{"compound": "180° domain wall on (010) in ferroelectric orthorhombic Pca2_1 ZrO2 with Si substituted for Zr at the wall", "system": "with the tetragonal pattern kept and the polar layers in register, charge 0, defect at (0, 0, 0) of the non-polar parent's cell, one defect per 54 Å² of wall", "method": "r²SCAN on r²SCAN+rVV10 geometries", "remark": "not checked against measurements; the defect partly reverses its neighbours; the wall slides freely from some places; the wall is held partway through a step, so it depends on the defects' spacing", "defect–wall interaction energy, with attraction counted as positive [eV]": 0.819}
{"compound": "an interstitial Li at the 180° domain wall on (010) in polar orthorhombic (Pca21) Hf0.5Zr0.5O2", "system": "with the tetragonal pattern reversed and the polar layers in register, which is locally Pbca, cations ordered in planes that alternate along c, charge +1, defect at (0, 0, 0.5) of the non-polar parent's cell, one defect per 53 Å² of wall", "method": "LDA on r²SCAN+rVV10 geometries", "remark": "not checked against measurements; uncorrected for its images' field, which can attract the wall", "defect–wall interaction energy, with attraction counted as positive [eV]": -0.001, "absolute energy difference between the two domains [eV]": 0.000}